Calculated properties

Formula	Symmetry	System	Functional	Remark	Result
Ru2TiAl	Pmma	-	r2SCAN meta-GGA	-	magnetic moment 0.0 μB/atom
Ag2BeSiS4	Pc	-	r2SCAN+rVV10	-	magnetic moment 0.0 μB/atom
LaSc3HfGeN3	Cmcm	-	r2SCAN meta-GGA	-	V/N 16 A^3/atom
LuY2CuO6	Cmme	-	HSE06 hybrid DFT	-	computed direct band gap 2.02 eV
TaNb2Bi	P4/nmm	-	r2SCAN+rVV10	-	formation energy per atom 0.0 eV per atom
TlAl7P8S32	I-4	-	HSE06+D3	-	formation energy per atom -0.6 eV per atom
Nd2Ti2O7	Fd-3m	ion: O, by: vacancy, directions: 3	r2SCAN+U (on a learned potential's structures, which DFT didn't relax again where its forces were small, with any size correction from that potential's own relaxations)	-	3D O vacancy migration barrier 0.44 eV
Nb2Ni5Pd	P21/m	-	r2SCAN meta-GGA	-	formation energy per atom -0.3 eV per atom
Sr5Hf2N6	C2/m	(201) facet	r2SCAN meta-GGA	perhaps lowered by a distortion	surface energy σ 0.6 J m⁻²
stannite Cu2ZnSiS4	I-42m	-	r2SCAN meta-GGA	-	bulk modulus B 88 GPa
Re2B3	P-3m1	-	DFT (PBEsol)	-	V/N 10 A^3/atom
CuReO4	Cmcm	-	r2SCAN+U+rVV10	-	shear modulus G 19 GPa; modulus of elasticity 49 GPa
CaF2-type CoSi2	-	(111) facet, slab: large	RPBE	-	Ead of H using RPBE -0.38 eV; Ead of S using RPBE -0.71 eV; RPBE adsorption energy difference E_ads(H) − E_ads(S) 0.33 eV
OsAsP	Pmn21	(011) facet	r2SCAN meta-GGA	may be polar	surface energy σ 1.9 J m⁻²
Hf2TlN	P63/mmc	-	r2SCAN+rVV10	-	magnetic moment 0.0 μB/atom
Sr2ScV2O9	P21/m	-	r2SCAN+U	-	computed energy band gap 0.9 eV